DFT results

Q: What does WC give for ordered Sn₀.₅Si₀.₂₅Ge₀.₂₅O₂ (Pmmm) (remark: doubtful: it includes the strain energy of another functional's geometry)?
A: The E_mix (ref. SnGeO₄ and SnSiO₄, both Pmmm) is -1.289 meV/atom.